Computed values

Crystal  Space group  Method  Remark  E − E(P-6m2) [meV per atom]
RuB  P63/mmc  DFT (LDA)  doubtful: it includes the strain energy of another functional's geometry  83.10
HfS  P63mc, no. 186  DFT-PBEsol  -  577.8
ordered Zr0.5Ti0.5N  R-3m, no. 166  DFT-HSE06  doubtful: it includes the strain energy of another functional's geometry  -77.36
HfSe  F-43m, no. 216  DFT-HSE06  doubtful: it includes the strain energy of another functional's geometry  967.0